Simulation summary

According to HSE06-D3(BJ)//r²SCAN+rVV10, gaseous AlH3 (remark: only r2SCAN+rVV10 has a lab check's verdict) has a dimerisation energy (per dimer, negative if bound) of -1.74 eV.

According to r²SCAN+rVV10, gaseous GaF2(OCH3) has a dimerisation energy (per dimer, negative if bound) of -2.56 eV.

At the HSE06-D3(BJ)//r²SCAN+rVV10 level, gaseous InF2(NMe2) (remark: only r2SCAN+rVV10 has a lab check's verdict) shows a dimerisation energy (per dimer, negative if bound) of -2.56 eV.